DFT results

1. post-reactive complex for Ti(CH3)I3 + Al(CH3)3 → Ti(CH3)2I2 + Al(CH3)2I (ligand exchange, gas phase), calculated as a singlet: ωB97X-D3(BJ) Ti–I separation for the bond that undergoes scission in the reaction 2.80 Å, Mayer bond order for the titanium–iodine bond that undergoes cleavage in the reaction 0.65, Al–C separation for the bond that undergoes scission in the reaction 4.38 Å, Mayer bond order for the aluminum–carbon bond that undergoes cleavage in the reaction 0.00, separation of the titanium and carbon atoms between which the reaction forms a bond 2.02 Å, Ti–C Mayer BO (bond made in the reaction) 1.23